crystal; symmetry; theory; result
Mg(OH)F; Pmn21; r²SCAN; net magnetic moment μ 0.00 μB per atom
Cs₄Au₂BiP; Amm2, #38; r²SCAN+rVV10; mean atomic volume 38.2 Å³ per atom